NiPt in R-3m, (10-10) surface, 6.2 Å film
functional: LDA
remark: doubtful
net magnetic moment μ: 0.4 μB per atom

β-iron monoboride
functional: PBE
net magnetic moment μ: 0.6 μB per atom
experiment: saturation moment per atom 0.56 μB (FeB type, bulk magnetic measurements)

CoCu$_2$ in Fm$\bar{3}$m, #225
functional: PBE
net magnetic moment μ: 0.6 μB per atom

Co$_2$PtNiAl$_4$ in Amm2, #38
functional: PBE
net magnetic moment μ: 0.2 μB per atom